| formula | symmetry | theory | result | experiment |
|---|---|---|---|---|
| ZnGaPS | R3m | r2SCAN | magnetic moment per atom 0.00 Bohr magnetons per atom | - |
| MgMo2O4 | Fd-3m | r2SCANh | V/N 11.7 Å3/atom | - |
| Nb2Fe3Si | P6_3/mmc | r2SCAN | G 109 GPa; elastic modulus 272 GPa | - |
| V2Mn4Al3(01-13) surface | P-3m1 | r2SCAN | surface energy γ 2.05 J/m^2 | - |
| ScMnGe | P-62m | r2SCAN | B_0 92 GPa | - |
| SrRhGe2 | Cmcm | the RPA on the bulk modulus (on r2SCAN's orbitals) | bulk modulus K calculated within the RPA 86.9 GPa | - |
| β-magnesium molybdate | - | r2SCAN | theoretical V(dE_g/dV) 0.94 eV; pressure coefficient of the energy gap (dE_g/dp) -10.2 meV per GPa; theoretical dE_g^dir/d ln V 0.63 eV | - |
| La3AlO6 | Cmc2_1 | the RPA on the bulk modulus (on r2SCAN's orbitals) | bulk modulus K calculated within the RPA 124.5 GPa | - |
| ZrMo3B2C2 | Amm2 | r2SCAN | G 185 GPa; elastic modulus 457 GPa | - |
| VCr2C2 | Cmcm | PBEsol | magnetic moment per atom 0.00 Bohr magnetons per atom | - |
| HgSnBi2(001) surface | Pmmn | r2SCAN+rVV10 | surface energy γ 0.46 J/m^2 | - |
| Zr2Ru5Si3(110) surface | Cmc2_1 | r2SCAN | surface energy γ 2.46 J/m^2 | - |
| β-gallium oxide | C2/m | HSE06 | theoretical minimum vertical gap between the valence and conduction bands 4.20 eV; theoretical band gap with SOC 4.18 eV | smallest direct gap = 4.76 eV (β, monoclinic), band gap = 4.9 eV (monoclinic) |
| SrAg2Se2 | P-3m1 | HSE06 | theoretical E_gap 1.47 eV | - |
| Ba2PI | R-3m | r2SCAN | magnetic moment per atom 0.00 Bohr magnetons per atom | - |
| B8O | Cm | diffusion Monte Carlo on cohesion (with LDA's fixed nodes) | atomisation energy per atom calculated with diffusion QMC 6.19 eV/atom | - |
| Zn5Al2S8 | I-4m2 | HSE06 | theoretical minimum vertical gap between the valence and conduction bands 3.55 eV | - |
| ScTi2Co3 | P4/mmm | r2SCAN | maximum atomic magnetic moment μ_max 1.34 Bohr magnetons; magnetization 0.28 T; spin polarization ratio at the Fermi energy (absolute value) 72 %; E(lowest non-FM order) − E(FM) 44 meV per magnetic atom | - |
| ZrFe4As2 | P4_2/mnm | r2SCAN | magnetic moment per atom 1.41 Bohr magnetons per atom | - |
| Ba5B4TeO14 | P4/mnc | r2SCAN | G 34 GPa; elastic modulus 89 GPa | - |
| Ti2Al | P6_3/mmc | r2SCAN | ρ 4.13 g/cm³; energy above the convex hull of competing phases 5 meV/atom; cohesion energy 4.66 eV/atom; DOS at the Fermi level 1.00 per eV per atom | - |
| rock salt magnesium selenide | Fm-3m | AFQMC on cohesion (against r2SCAN+rVV10) | auxiliary-field quantum Monte Carlo correction to the cohesive energy -0.13 eV/atom | - |
| half-Heusler LiMgAs | - | a photovoltaic cell's simulation (drift-diffusion, with HSE06's gap and AMSET on r2SCAN's bands) | PCE under solar illumination 6.01 %; J–V curve fill factor under solar irradiation 81 %; short-circuit responsivity under the solar spectrum 70 mA/W; Voc (solar illumination) 1.07 V | - |
| Hg3BeS4 | I-42m | HSE06 | theoretical minimum vertical gap between the valence and conduction bands 1.41 eV; theoretical band gap with SOC 1.41 eV | - |